Task: estimate the r2SCAN ΔSCF on HSE06 geometries result for a Si atom (bonded to 1 H at 1.46 Å and 3 O at 1.60 to 1.63 Å; 4.3 Å into the amorphous SiO2 from the interface) in a stack of SiO2-covered Si(110) (remark: atoms' shifts narrowly missed their lab check; one small model of the interface; the frozen core made Si's shifts 12% too large in test molecules; includes this model's interface dipole).
Answer: Si 2p chemical shift from the average binding energy in the bulk-like region of the elemental Si 3.22 eV